ωB97M(2)//PBE0-D3(BJ) run on gas-phase reaction Ni(MeCp)2 + H2 → Ni(MeCp)H + MeCpH (remark: not checked against measurements) finished: ΔH(298 K) of reaction = 186.6 kJ/mol
PBE0-D3(BJ) run on gas-phase reaction ZrCp2Me2 + HF → ZrCp2MeF + CH4 (remark: not checked against measurements) finished: ΔH(298 K) of reaction = -209.4 kJ/mol, reaction entropy ΔS_r (298 K, 1 bar) = 0 J/(mol K)